DFT results

Crystal & Symmetry & Method & Result \\
\hline
Nb6VFe & I4/mmm & r²SCAN & elastic tensor component C11 219 GPa; elastic tensor component C12 140 GPa; elastic tensor component C13 123 GPa; elastic tensor component C33 269 GPa; elastic tensor component C44 36.5 GPa; elastic tensor component C66 65.6 GPa \\
Sc5Si3 & P63/mcm & r²SCAN & spectral reflectance R(λ) at 450 nm 47 %; spectral reflectance R(λ) at 550 nm 54 %; spectral reflectance R(λ) at 633 nm 51 %; spectral reflectance R(λ) at 650 nm 51 % \\
O5 Ta1 W1 & C2/c, monoclinic & r2SCAN+U & elastic tensor component C46 4.7 GPa \\
strontium nitride chloride & R-3m, rhombohedral & HSE & calculated direct gap Eg^dir 2.92 eV; calculated SOC-corrected band gap 2.90 eV \\
Cr2Rh3Ir3 & Pm & r²SCAN & average Bader volume per Cr atom 9.1 Å³; average Bader volume per Rh atom 14.1 Å³; average Bader volume per Ir atom 16.1 Å³ \\
Ag4 Zn3 Zr2 & Fmmm, orthorhombic & r²SCAN & average Bader volume per Zr atom 15.4 Å³; average Bader volume per Ag atom 19.3 Å³; average Bader volume per Zn atom 14.7 Å³ \\
Cl5 P1 Sr4 & Immm, orthorhombic & r2SCAN+rVV10 & E_f -2.53 eV atom⁻¹ \\
Ga2 N1 Ti6 & I4/mmm, tetragonal & r²SCAN & Vzz at the Ga nucleus -0.36 ×10²¹ V/m²; EFG asymmetry (Ga) 0.00; absolute value of the nuclear quadrupole coupling constant of gallium 1.50 MHz; highest zero-field quadrupole resonance frequency of the Ga nuclei 0.748 MHz; Vzz at the N nucleus -0.10 ×10²¹ V/m²; EFG asymmetry (N) 0.00 \\
As1 P2 Zr3 & P63/mmc, hexagonal & r²SCAN & Vzz at the As nucleus -0.83 ×10²¹ V/m²; EFG asymmetry (As) 0.00; absolute value of the nuclear quadrupole coupling constant of arsenic 6.24 MHz; highest zero-field quadrupole resonance frequency of the As nuclei 3.12 MHz; Vzz at the P nucleus 0.50 ×10²¹ V/m²; EFG asymmetry (P) 0.00 \\
Rb4MgF6 & R-3c & r²SCAN & electron band mass 0.56 m₀ \\
F4 Sn1 V1 & C2/c, monoclinic & r2SCAN+U & V–F nearest-neighbor distance 2.07 Å; Sn–F nearest-neighbor distance 2.29 Å \\
Ba1 Cd1 I4 & I41/amd, tetragonal & r2SCAN+rVV10 & mean Bader charge on barium atoms 1.53 e; mean Bader charge on cadmium atoms 0.85 e; mean Bader charge on iodine atoms -0.59 e \\